Calculations on Ca5Ir3O12 (space group No. 189) with r2SCAN yield a formation energy of -2.16 eV/atom.
Calculations on a randomly mixed alloy of GeS0.5Se1.5 (space group No. 122) with r2SCAN+rVV10 yield a formation energy of -0.32 eV/atom.
Calculations on Nb2PtSe7 (space group No. 12) with r2SCAN+rVV10 yield a formation energy of -0.74 eV/atom.
Calculations on GeV2O6 (space group No. 2) with r2SCAN yield a formation energy of -2.29 eV/atom.
Calculations on Sc5HfN4 (space group C2/m) with r2SCAN yield a formation energy of -1.71 eV/atom.
Calculations on a randomly mixed alloy of Al0.254Cu0.746 (space group No. 225) with r2SCAN yield a formation energy of -0.13 eV/atom.
Calculations on Bi2Se2S (space group Pnma) with r2SCAN+rVV10 yield a formation energy of -0.44 eV/atom.
With r2SCAN, we obtain for gallium niobate (space group No. 12) a formation energy of -2.57 eV/atom.
With r2SCAN, we obtain for a randomly mixed alloy of CoCuMnSn (space group No. 225) a formation energy of -0.06 eV/atom.
Calculations on ScFeC2 (space group P4/nmm) with r2SCAN yield a formation energy of -0.29 eV/atom.
When LiI(H2O)1 (phase not stated) is measured, the formation enthalpy is -1.2237 eV/atom (298 K). With r2SCAN+rVV10, we obtain for LiI·H2O (space group Pmma) a formation energy of -1.23 eV/atom.
Calculations on ThCu2Si2 (space group No. 139) with r2SCAN yield a formation energy of -0.60 eV/atom.
With r2SCAN, we obtain for a random alloy of Mn0.5Zn0.5Pd (space group P4/mmm) a formation energy of -0.56 eV/atom.
Calculations on a random alloy of Al0.633Sc0.367N (space group P63mc) with r2SCAN yield a formation energy of -1.67 eV/atom.
Calculations on BaIrF6 (space group R-3) with r2SCAN yield a formation energy of -2.73 eV/atom.
Calculations on a randomly mixed alloy of CaSn0.767Ge0.233 (space group No. 63) with r2SCAN yield a formation energy of -0.74 eV/atom.
Calculations on a randomly mixed alloy of Ba2YRu0.5Ir0.5O6 (space group No. 225) with r2SCAN yield a formation energy of -2.69 eV/atom.
With r2SCAN+rVV10, we obtain for boron monoselenide (space group No. 164) a formation energy of -0.22 eV/atom.
With r2SCAN+U+rVV10, we obtain for NaMnCl5 (space group C2/c) a formation energy of -1.25 eV/atom.
Calculations on a randomly mixed alloy of Ag2Zn0.75Fe0.25SiS4 (space group No. 7) with r2SCAN yield a formation energy of -0.59 eV/atom.
With r2SCAN, we obtain for MgRh6As4 (space group No. 187) a formation energy of -0.57 eV/atom.
With r2SCAN, we obtain for GaAl3N4 (space group Cm) a formation energy of -1.38 eV/atom.
With r2SCAN+U, we obtain for a random alloy of NiTi0.75Mn0.25O3 (space group R-3) a formation energy of -2.27 eV/atom.
Calculations on Mo2SbS2 (space group P21/m) with r2SCAN yield a formation energy of -0.61 eV/atom.
Calculations on Ca2RhIn (space group Cm) with r2SCAN+rVV10 yield a formation energy of -0.36 eV/atom.
With r2SCAN, we obtain for a random alloy of Cu2ZnSi0.875Sn0.125S4 (space group Pmn21) a formation energy of -0.66 eV/atom.
With r2SCAN, we obtain for a randomly mixed alloy of Y0.754Sc0.246N (space group No. 225) a formation energy of -1.97 eV/atom.
Calculations on monoclinic Gd2MoO6 with r2SCAN yield a formation energy of -3.15 eV/atom.
Calculations on a randomly mixed alloy of Ag0.625Cu0.375GaS2 (space group No. 122) with r2SCAN yield a formation energy of -0.65 eV/atom.
With r2SCAN, we obtain for niobium phosphide (space group No. 187) a formation energy of -1.10 eV/atom.
With r2SCAN, we obtain for double perovskite Sr2MgReO6 a formation energy of -2.72 eV/atom.
With r2SCAN, we obtain for a randomly mixed alloy of Bi0.625Y0.375VO4 (space group No. 141) a formation energy of -2.55 eV/atom.